## a free-standing (100) film of 4 cation layers cut from antipolar orthorhombic (Pbca) HfO2, indexed on a 10.0 × 5.2 × 5.0 Å cell, bare
r2SCAN+rVV10 results
remark: the same calculation in HSE06 missed its lab check; it may have no barrier to the lower form; only metastable; the k-mesh can miss a band edge
ionisation energy from the bulk band edge (mean of both faces): 7.98 eV

## free-standing (100) slab of tetragonal (P42/nmc) Hf0.5Zr0.5O2 with 8 cation layers, Miller indices referred to a 3.6 × 3.6 × 5.2 Å cell, alternating Hf and Zr planes, under -1.5% biaxial strain, clean surfaces
r2SCAN+rVV10 results
remark: not checked against measurements; the film left that phase as it relaxed, and what it became depends on the search; the k-mesh can miss a band edge
E_vac − E_VBM averaged over both surfaces: 5.84 eV
Eea averaged over the two sides: 1.94 eV
computed bandgap energy (counting any surface states): 3.9 eV

## substrate-free ZrO2 film 5 cation layers thick, cut parallel to the (-111) plane of the monoclinic P21/c crystal, H2O adsorbed on both faces, 4 per 44 Å² on each
one-shot HSE06 on r2SCAN+rVV10 orbitals and geometries results
remark: not checked against measurements; some molecules are loosely bound and turn easily; sensitive to the arrangement of H; the k-mesh can miss a band edge
E_vac − E_VBM averaged over both surfaces: 6.31 eV
Eea averaged over the two sides: 0.90 eV
computed bandgap energy (counting any surface states): 5.4 eV